Calculated properties

SCAN predicts that rhombohedral HfTiCSi (space group R3m) (+4.5% isotropic strain within the (0001) plane) has an electronic density of states near the Fermi level (within about 0.2 eV) of 0.432 states/eV per atom and a Fermi velocity averaged over the Fermi surface of 4.612 10⁵ m/s. PBE0@PBE predicts that CuPt-ordered GaAlAs2 has a theoretical direct band gap of 2.213 eV. HSE06@PBE gives La2Zr2O7 (space group Fd-3m) a theoretical direct band gap of 5.710 eV. MACE-MPA-0 (machine-learned potential) gives spinel CuRh4FeS8 (space group F-43m) a volume of 16.5 Å³/atom. MEAM (force field) gives tetragonal MnFe2Ni (space group P4/mmm) ([001] axis strained uniaxially by +1%) a strain energy of 0.300 meV per atom and a σ_uniaxial (tensile > 0) of 0.830 GPa. r2SCAN meta-GGA predicts that tetragonal TiMoRu2 (space group P4/mmm) has a volume of 14.6 Å³/atom. DFT-LDA gives 1T-ZrSe2 (space group P-3m1) (remark: doubtful: it includes the strain energy of another functional's geometry) a relative energy E_rel (reference: P21/c structure) of -47.49 meV per atom. CHGNet 0.3.0 (machine-learned potential) predicts that monoclinic In3AlP4 (space group Cm) (-2.4% [001] uniaxial strain, lateral dimensions fixed) has a strain energy of 2.989 meV per atom and a σ_uniaxial (tensile > 0) of -1.643 GPa. r2SCAN meta-GGA predicts that trigonal CuZnO2 (space group P3m1) has a formation energy per atom of -1.03 eV atom⁻¹. GGA-PBEsol gives zincblende mercury selenide (remark: doubtful) a ρ of 8.011 g/cm3. In the lab, it shows a density of 8.266 g/cm³ (tiemannite). GGA-PBE predicts that monoclinic Y2Sc3GaN6 (space group C2/m) has a lowest optical phonon frequency at Γ (imaginary shown as negative) of -64.27 cm^-1 and an ε∞ (isotropic average) of 10.32. GGA-PBEsol gives tetragonal LaBiGa2O6 (space group I-42m) an orientationally averaged effective hole mass (harmonic average) of 1.415 m_e.